First-principles data

[r2SCAN] Y2Ir3CuGa4 [P-4m2]: interband ε2 (3 eV) = 11, interband ε2 (5 eV) = 7.6
[r2SCAN] Ga8 In3 Sn1 [P3m1, No. 156]: interband ε2 (3 eV) = 4.3, interband ε2 (5 eV) = 1.0